Calculated properties

HSE06 on r2SCAN geometries run on Ge (Fd-3m) substitutionally doped with 1.4×10²¹ cm⁻³ Be (3.12 at.%), periodic array of neutral dopants, at the undoped r2SCAN lattice, no spin-orbit coupling, conduction band edge taken at L (remark: not checked against measurements) finished: number of delocalised holes introduced per dopant = 2
PBE0-D3(BJ)//ωB97X-D3(BJ) run on gas-phase dissociative electron attachment e⁻ + CoCp(SMe2) → Co(SMe2)⁻ (rearranged) + Cp (remark: not checked against measurements) finished: 0 K thermochemical threshold energy = 1.85 eV
ωB97M-V//r2SCAN+rVV10 run on fluorinated alpha-Al2O3(0001), 10.2 F/nm², ligand transfer F* + AlCl(CH3)2 → CH3* + AlFCl(CH3), which hands CH3 to a top Al atom (originally bonded to 2 O and 2 F), 1.37 nm² cell (remark: r2SCAN+rVV10 missed its lab check on barriers; a higher saddle may lie on the way; a more strongly bound state lies off this path; the starting site has a lower form) finished: effective activation energy E_a,eff (largest uphill climb from any state to a later one, desorption included) = 1.33 eV
rev-vdW-DF2 run on reaction ScCp2Cl* → ScCpCl* + (Cp)* on Al/Sc-terminated Al3Sc(111) precovered with 2.5 (Cp) per nm², 2.03 nm² cell (remark: this method missed its lab check on clean surfaces' barriers; the path may rise further; a lower path may have been missed; only an estimate, as no saddle converged; DFT didn't follow the whole path) finished: saddle-point energy with respect to the gaseous reactant = 0.35 eV
HISS run on β-trisilicon tetranitride (space group P63/m), H–Ge complex (H_{i}–Ge_{Si}), net spin 1 μB at charge -2 and 0 μB at charge -3, in a metastable form at charge -2 (remark: it has rearranged away from the named sites; one charge is never the lowest (negative U); the pair isn't bound at some charges; this method missed its lab check) finished: triple acceptor level (2−/3−) above E_v = 5.17 eV, triple acceptor level (2−/3−) below E_c = 1.46 eV
r²SCAN run on amorphous Ga-Zn-O with Ga:Zn = 1:5, Zn atom (bonded to 4 O; 3.49 Å from the defect) at interstitial H (charge -1; as H on metal; nearest metals Zn at 1.6 Å, Zn at 1.7 Å, Zn at 3.1 Å, Zn at 3.5 Å and Ga at 3.5 Å) (remark: such values missed their lab check; a learned potential made the glass; usually not the lowest form at this charge; includes a lasting rearrangement of the glass; the sign means little, as η is near 1) finished: electric quadrupole interaction constant C_Q(⁶⁷Zn) = 8.4 MHz, η (EFG) = 0.98
HSE06-D3(BJ)//r2SCAN+rVV10 with a CCSD(T) cluster correction run on silicon (110) passivated with hydrogen except at the sites involved, reaction Ge2H5* + H* → GeH2* + GeH4(g) (elimination from an adsorbed fragment; the group's GeH3 leaves with the other site's H, and its Ge atom bonds to that site) at two bonded surface atoms (Si-Ge2H5 and Si-H), 1.25 nm² cell (remark: not checked against measurements; a higher saddle may lie on the way; the saddle covers only part of the step) finished: activation energy = 2.98 eV, reverse barrier from the adsorbed products = 1.20 eV
HSE run on tetragonal P42/nmc ZrO2 with Sc substituting 6.25% of the cation sites and Cl substituting 3.12% of the anion sites, stress-free, one quasi-random Zr30Sc2O62Cl2 cell (remark: the same calculation in r2SCAN+rVV10 missed its lab check; the tetragonal cell is distorted, and is tetragonal only on average; linear only in small fields; functionals disagree widely) finished: average clamped static dielectric constant = 33.2, lowest eigenvalue of the clamped static dielectric tensor = 19.8, intermediate principal static dielectric constant at constant strain = 38.4, ε_max^S (static, largest principal value) = 41.4